Calculated properties

4H-SiC [P63mc], Sc on Si's site next to interstitial O, 4H polytype, charge 0, spin 1/2, on the quasi-cubic site of Si, about Cs symmetry, nucleus: Sc with 1 O at 2.03 Å and 5 C at 2.08 to 2.77 Å, part of the defect, 2.42 Å from the atom with the most spin / r2SCAN on HSE06 geometries (remark: transition-metal guests' couplings missed their lab check) / isotropic ⁴⁵Sc hyperfine coupling constant A_iso -19.6 MHz / anisotropic hyperfine constant b of ⁴⁵Sc (A∥ = a + 2b) 5.71 MHz
monoclinic ZrO2 [P21/c], F on O's site next to Sc on Zr's site, charge +1, spin 1/2, on the O site with 3 Zr at a mean 2.09 Å, about C1 symmetry, nucleus: Sc with 6 O at 2.08 to 2.22 Å and 1 F at 2.19 Å, part of the defect, 2.16 Å from the atom with the most spin / PBEsol on HSE06 geometries (remark: transition-metal guests' couplings missed their lab check) / isotropic ⁴⁵Sc hyperfine coupling constant A_iso -7.11 MHz / anisotropic hyperfine constant b of ⁴⁵Sc (A∥ = a + 2b) -0.20 MHz
monoclinic HfO2 [#14], scandium-sulfur pair (Sc_Hf–S_O), charge 0, spin 1/2, on the O site with 3 Hf at a mean 2.08 Å, about C1 symmetry, nucleus: Sc with 6 O at 2.06 to 2.39 Å and 1 S at 2.41 Å, part of the defect, 2.41 Å from the atom with the most spin / HSE06 (remark: transition-metal guests' couplings missed their lab check; this charge is never the stable one) / isotropic ⁴⁵Sc hyperfine coupling constant A_iso 11.3 MHz / anisotropic hyperfine constant b of ⁴⁵Sc (A∥ = a + 2b) 4.83 MHz
gallium nitride (GaN), vacancy-scandium pair (Va_Ga–Sc_Ga), charge -1, spin 1, about Cs symmetry, nucleus: Sc with 4 N at 1.97 to 2.16 Å, part of the defect, 4.56 Å from the atom with the most spin / DD-PBE0 on HSE06 geometries (remark: transition-metal guests' couplings missed their lab check) / isotropic ⁴⁵Sc hyperfine coupling constant A_iso -0.63 MHz / anisotropic hyperfine constant b of ⁴⁵Sc (A∥ = a + 2b) 0.81 MHz